crystal; method; remark; log10 of the upper limit to the high-pressure-limit rate constant (s⁻¹) at 200 °C; log10 of the upper limit to the high-pressure-limit rate constant (s⁻¹) at 300 °C; log10 of the upper limit to the high-pressure-limit rate constant (s⁻¹) at 400 °C
the gas-phase reaction IrF5 → IrF4 + F; a collision-limit estimate on CCSD(T)//PBE0-D3(BJ); not checked against measurements; -1.8; 1.4; 3.6